DFT results

D022 VAl3, vanadium-site Ag (Ag_V), site fraction 1/9 / r²SCAN / a 3.782 Å / lattice constant c 8.199 Å / mean dopant–neighbour distance over the 12 closest atoms 2.800 Å / lattice volume change on a per-atom basis 1.520 %